Calculated properties

With SevenNet-l3i5 (machine-learned potential), we obtain for CaAlF6 (space group Fm-3m, cubic) (remark: without LO-TO splitting) a highest zone-center phonon frequency of 598 cm-1.